Simulation summary

## F_O in amorphous Ga-Zn oxide (Ga:Zn = 2:1), at an O site originally bonded to Ga at 1.86 Å, Ga at 1.92 Å, Ga at 2.02 Å, Fermi level at the conduction band minimum, against ½F2 and ½O2
DFT-HSE06 results
remark: a learned potential made the glass; not checked against measurements; one site in one model
formation energy of the defect in the +1 charge state: -0.28 eV
formation energy of the defect in the -1 charge state: -0.21 eV

## LiPt in P-6m2
TASK results
remark: not checked against measurements
A_FS (sum of spin-up and spin-down): 31.5 Å⁻²
v_F (Fermi-surface average): 10.7 ×10⁵ m/s
density of states at the Fermi level: 0.261 states/(eV atom)

## diamond cubic silicon, pair made of a gold substitutional and a nitrogen substitutional, charge 0, spin 1, about C3v symmetry, nucleus: Si with 4 Si at 2.34 to 2.36 Å, 3.84 Å from the atom with the most spin, mean of 6 alike
PBEsol on HSE06 geometries results
remark: the ground state is unsure
atomic spin population (Voronoi partitioning): 0.045 electrons

## Mo(110), with half a layer of O in threefold hollows (2×1), Ru atom (bonded to 7 C) of intact adsorbed tricarbonyl(1,3-cyclohexadiene)ruthenium, coverage 0.89 per nm²
r²SCAN on r²SCAN+rVV10 geometries results
remark: at best metastable, as a reacted form is lower
net Bader charge of the ruthenium atom in the ground state: 0.69 e
QTAIM charge of Ru in the presence of the core hole, including the hole's charge: 0.28 e
adsorbate's uptake of Bader electrons in response to core ionisation (overstates the charge transfer): 0.95

## amorphous mixed oxide of indium, gallium and zinc in the atomic proportions 1:3:6, hydroxyl's O at interstitial H (charge +1)
r²SCAN with half a core hole results
remark: such values missed their lab check; a learned potential made the glass; some sites aren't minima in HSE06; some sites include a lasting rearrangement of the glass
site-to-site variation in the centroid shift of the oxygen K-edge absorption spectrum (1σ, 15 sites): 0.18 eV
⟨ΔE_centroid⟩ (O K-edge XAS, same atom with defect minus without, mean over the 3 sites bonded to 1 Ga and 1 Zn): 1.38 eV
⟨ΔE_centroid⟩ (O K-edge XAS, same atom with defect minus without, mean over the 3 sites bonded to 1 In and 2 Zn): 1.39 eV
shift of the centroid of the O K-edge absorption (relative to the same atom without the defect, mean over the 3 sites where it's bonded to 3 Zn): 1.29 eV

## the reaction H2O* → OH* + H* on Si-terminated TaSi2(10-12)
rev-vdW-DF2 results
remark: the surface itself rearranges
length of the breaking O-H bond in the transition state: 1.22 Å
abs(ν_imag) at the TS, rigid slab: 1115 cm-1
transition-state net Bader charge of the adsorbate: -0.35 e
E_ZPE(TS) − E_ZPE(IS): -0.16 eV

## H3O⁺-assisted cleavage of the Si–N bond by HF in water for the Si(CH2SiH3)(OH)2-NHSiH3 cluster model of SiCN, 3 further explicit waters, etchant at 1 mol/L, its parts already together, associative path
r²SCAN-D4/SMD//B3LYP-D4 results
remark: this method missed its lab check; the change with temperature is unreliable; ωB97M-V's Si-N barriers are far below those from measured etch rates
log10 of the Eyring rate constant per bond (s⁻¹) at 80 °C and 1 M preassociated etchant: 7.6

## N(CH3)4⁺-assisted Ge–Si cleavage by aqueous OH⁻ in the GeH2(SiH3)-SiH3 model of SiGe, 3 further explicit waters, etchant at 1 mol/L, its parts already together, direct path with no adduct
PBE0-D3(BJ)/SMD//B3LYP-D4 results
remark: this method missed its lab check; no saddle was found, so a constrained structure stands in for it
ΔG‡(TS1) from separated reactants for Ge–O formation, Ge–Si cleavage and H transfer at 25 °C: 112.7 kJ mol⁻¹

## reaction Rh(CH2CHCHCH2)(Cp)* + O* → Rh(Cp)* + CH2CHCHCH2O* on Rh(111)
harmonic transition-state theory on rev-vdW-DF2 results
remark: this method missed its lab check on barriers; DFT didn't follow the whole path
log10 of the site-normalized forward rate constant in s⁻¹ at unit coverages, 200 °C: -9.6
log10 of the site-normalized forward rate constant in s⁻¹ at unit coverages, 300 °C: -5.8
log10 of the site-normalized forward rate constant in s⁻¹ at unit coverages, 400 °C: -3.1
log₁₀(k_−1/s⁻¹), reverse step, per site with θ = 1 for each reacting adsorbate, T = 300 °C: -4.9

## dissociative electron capture by gaseous WF5(SH) to give WF4(SH) + F⁻
PBE0-D3(BJ)//ωB97X-D3(BJ) results
remark: not checked against measurements
minimum energy thermochemically required for the reaction at 0 K: 0.88 eV

## fivefold-coordinated site on the α-AlF3 (01-12) surface, ligand transfer F* + Sn(acac)2 → acac* + SnF(acac), which hands acac to a top Al atom (originally bonded to 5 F), 1.92 nm² cell
r²SCAN+rVV10 results
remark: the saddle covers only a later part of the step; the saddle may be that of another motion
O-Al separation at the saddle point (bond formed in the reaction): 1.79 Å
Sn-F separation at the saddle point (bond formed in the reaction): 2.22 Å
Sn–O distance at the saddle point, shorter of two bonds broken by the reaction: 2.35 Å
Sn-O interatomic distance at the saddle point, longer of two bonds the reaction breaks: 4.33 Å
r(F-Al) at the TS, bond broken: 1.71 Å
ω_imag at the TS, lower bound on its absolute value: 41 cm-1

## rhombohedral antimony telluride, oxygen substituting for tellurium, on the 6c site with 3 Sb neighbours at a mean 3.00 Å
r²SCAN+rVV10 with HSE06 band edges results
remark: a lower state may be missing; this method missed its lab check
only stable charge state: 0.00 e

## amorphous mixed oxide of indium, gallium and zinc in the atomic proportions 1:1:2, O atom (bonded to 2 Ga and 1 Zn; to 1 In, 2 Ga and 1 Zn without the defect; 3.93 Å from the defect) at interstitial H (charge +1; as a hydroxyl; nearest metals Ga at 2.3 Å, Zn at 2.4 Å, Ga at 2.7 Å, Zn at 2.9 Å and Ga at 3.6 Å)
LAK on r²SCAN geometries results
remark: such values missed their lab check; a learned potential made the glass; the sign means little, as η is near 1
¹⁷O C_Q: -4.03 MHz

## layered hexagonal AlN co-doped with 25 cat% Mg and 8.33 cat% Mo, held flat, stress-free, one quasi-random Al32Mg12Mo4N48 cell
r²SCAN+rVV10 results
volume per cation site: 20.92 Å3
c-to-a ratio: 1.249
net spin moment per supercell from a spin-parallel start: -1 μ_B

## gaseous NbCl4⁻, triplet, anion of: niobium tetrachloride
ωB97X-D3(BJ) results
Nb–Cl distance (center to ligand): 2.368 Å
narrowest Cl–Nb–Cl angle: 109 degrees
largest angle subtended at Nb by two Cl atoms: 110 degrees

## NH2/NH-terminated amorphous Si3N4 (4.3 NH2/nm², 4.3 NH/nm²), reaction [C5H7O2]* + Ru(cymene)(chd) → [C5H7O2]Ru(cymene)* + chd (Ru(cymene)(chd) = (1,3-cyclohexadiene)(p-cymene)ruthenium) at a full inhibitor layer of acetylacetone (enol) (bound by Hacac + NH2* → C5H7O2* + NH3; 3.4 per nm²), less one molecule per cell,, 1.16 nm² cell
HSE06-D3(BJ)//r²SCAN+rVV10 results
remark: not checked against measurements; a spectator ligand has slipped on or left its metal; its edge-sharing tetrahedra may be unusually reactive; one patch of a glass that a learned potential made; the slab has a lower form
reaction energy including product desorption, relative to the separated reactants: 2.26 eV